First-principles data

titanium disilicide (TiSi2) in Fddd, Pt incorporated on the Si sublattice by optB86b-vdW on r2SCAN geometries (remark: not checked against measurements) → solution energy of Pt relative to bulk Pt and bulk Si 0.68 eV
CoSi2 in Fm-3m, Mg on Co's site by PBEsol on r2SCAN geometries (remark: not checked against measurements) → solution energy of Mg relative to bulk Mg and bulk Co 3.86 eV
nickel monosilicide (NiSi) in Pnma, Au incorporated on the Si sublattice, rich limits set by the pure elements or spontaneous vacancies, ignoring other compounds by PBEsol on r2SCAN geometries (remark: not checked against measurements) → solution energy of Au under Ni-rich conditions, relative to bulk Au 0.59 eV, solution energy of Au under Si-rich conditions, relative to bulk Au 1.77 eV
a-SiOCN containing 11 at.% H (Si40O40N18C10H14 cell), one Ar atom, at one cell's lowest site, centred 2.91 Å from the nearest atom of the undisturbed glass, closest contact Ar to H 2.90 Å by rev-vdW-DF2 on r2SCAN+rVV10 geometries (remark: not checked against measurements; the glass is a bond-switching model) → incorporation energy E_inc (free-gas reference, negative means bound) -0.27 eV
HfSiO4 (amorphous), one H2O molecule, at one cell's lowest site, centred 2.44 Å from the nearest atom of the undisturbed glass, closest contact H to O 1.57 Å by PBE0-D3(BJ) on r2SCAN+rVV10 geometries (remark: not checked against measurements; a learned potential made the glass; bonds of the glass change; for the intact gas, which may also react with the glass) → incorporation energy E_inc (free-gas reference, negative means bound) -1.26 eV
interstitial K in Si-rich a-SiN:H (13 at.% H), charge +1, Fermi level at mid-gap, mean over cells' lowest sites by PBEsol on r2SCAN geometries (remark: not checked against measurements; the glass is a bond-switching model) → solution energy relative to bulk K -1.28 eV, E_sol (ref. free K atom) -2.21 eV
a-SiC:H (42 at.% H, Si40C44H60), one H2 molecule, at one cell's lowest site, centred 2.74 Å from the nearest atom of the undisturbed glass, closest contact H to H 2.60 Å by r2SCAN on r2SCAN+rVV10 geometries (remark: not checked against measurements; the glass is a bond-switching model) → incorporation energy E_inc (free-gas reference, negative means bound) -0.05 eV
p-OSG (SiCOH) with 2 CH3 per 3 Si (cell composition Si27C18O45H54), one He atom, at one cell's lowest site, centred 2.72 Å from the nearest atom of the undisturbed glass, closest contact He to H 2.75 Å by r2SCAN+rVV10 (remark: not checked against measurements; the glass is a bond-switching model) → incorporation energy E_inc (free-gas reference, negative means bound) -0.03 eV, ZPE correction to E_sol 0.01 eV
Zn_i in amorphous CaMgSi2O6, charge 0, mean over cells' lowest sites by DD-PBE0 on r2SCAN geometries (remark: not checked against measurements; a learned potential made the glass) → E_sol (ref. free Zn atom) 0.89 eV
Si4O5N2 (amorphous), one N2 molecule, at one cell's lowest site, centred 2.75 Å from the nearest atom of the undisturbed glass, closest contact N to O 2.72 Å by r2SCAN+rVV10 (remark: not checked against measurements; a learned potential made the glass) → incorporation energy E_inc (free-gas reference, negative means bound) -0.11 eV, ZPE correction to E_sol 0.05 eV
Si32C16O48H32 supercell representing OSG (SiCOH) with one CH2 bridge per three oxygen bridges, one Cl2 molecule, at one cell's lowest site, centred 2.44 Å from the nearest atom of the undisturbed glass, closest contact Cl to H 2.62 Å by PBE0-D3(BJ) on r2SCAN+rVV10 geometries (remark: not checked against measurements; the glass is a bond-switching model; for the intact gas, which may also react with the glass) → incorporation energy E_inc (free-gas reference, negative means bound) -0.46 eV
tungsten semicarbide (W2C) in P-31m, H interstitial defect, most stable site, H taken from H2 gas by r2SCAN+rVV10 on rescaled r2SCAN geometries (remark: not checked against measurements) → E_sol (no ZPE) 0.56 eV, ZPE-corrected solution energy (ZPE from r2SCAN) 0.53 eV
cobalt metal (Co) in P6_3/mmc, B interstitial defect, ferromagnetic, most stable site, B next to 6 Co, B taken from α-rhombohedral B by RPBE (remark: this method missed its lab check on heats of solution) → E_sol (no ZPE) 0.59 eV
ruthenium metal (Ru) in P6_3/mmc, bound vacancy–bromine pair, Br next to 12 Ru, including the vacancy's formation, Br taken from HBr with release of H2 by r2SCAN+rVV10 on rescaled r2SCAN geometries (remark: not checked against measurements) → E_sol (no ZPE) 4.45 eV, ZPE-corrected solution energy (ZPE from r2SCAN) 4.44 eV
TiAl3 in I4/mmm, F trapped at a vacancy of Ti, F next to 3 Al, including the vacancy's formation, F taken from HF with release of H2, removed Ti referred to the pure element by RPBE on rescaled r2SCAN geometries (remark: not checked against measurements) → E_sol (no ZPE) 2.52 eV, ZPE-corrected solution energy (ZPE from r2SCAN) 2.45 eV
Si3N4 (amorphous), one Kr atom, at one cell's lowest site, centred 2.33 Å from the nearest atom of the undisturbed glass, closest contact Kr to N 2.60 Å by r2SCAN on r2SCAN+rVV10 geometries (remark: not checked against measurements; a learned potential made the glass) → incorporation energy E_inc (free-gas reference, negative means bound) 2.54 eV